Calculated properties

Task: estimate the r2SCAN meta-GGA result for a Zn atom (bonded to 4 O; 2.86 Å from the defect) at interstitial H (charge -1; as a hydroxyl; nearest metals Zn at 2.6 Å, In at 2.8 Å, In at 2.8 Å, Zn at 2.9 Å and Zn at 3.1 Å) in amorphous InGaZnO4 of low density (4.75 g/cm³) (remark: not checked against measurements; a learned potential made the glass; it may ionize in a larger cell; metals trap two of the electrons, and in HSE06 such forms are almost never as stable as charge +1; without the cell's charged background, about 0.2 eV higher per unit of positive charge; with the core hole its sign may differ).
Answer: Zn 1s XPS binding energy shift (initial-state approximation) referenced to the mean of all Zn sites in the defect-free film -0.61 eV and initial-state ΔBE(Zn 1s) vs. the same atom without the defect -0.48 eV